Formula	Space group	Case	Method	E_vac − E_VBM [eV]
Bi6MgO8(SO4)2(100) slab	C2, #5	terminated by O over O, from the bulk band edges	r²SCAN	6.02